Calculated properties

Hf3ZrNb4N8 [P-6m2], neutral Hf-on-Nb antisite (site 2 of 2), 32-atom cell by r²SCAN => density of states within about 0.4 eV of the Fermi level 0.352 states/eV per atom
N8 Nb1 Ti4 Zr3 [No. 6] by MACE-MPA-0 (machine-learned potential) => shear modulus (Hill average) 120.2 GPa, Young's modulus (Hill average) 310.9 GPa, Poisson's ratio (Hill average) 0.293
NiO (nickel(II) oxide) [No. 131], neutral O monovacancy, 32-atom cell, O-rich by r²SCAN => formation energy 4.0 eV
IrO2 [P42/mnm] by r²SCAN => density of states within about 0.4 eV of the Fermi level 0.464 states/eV per atom
Hg1 S2 Zn1(112̄0) slab [No. 160], 7.9 Å film by HSE06@PBE => electron affinity 4.2 eV
β-PdCu, neutral Cu monovacancy, 32-atom cell, Cu-rich by GGA-PBE => formation energy 1.4 eV
Cd1 Pb1 S1 Se1(112̄0) slab [No. 160], 6.3 Å film by HSE => calculated band gap 2.4 eV
PbS, (001) film, about 12 Å thick, with Hg for the outermost Pb by r2SCAN+rVV10 => work function 5.6 eV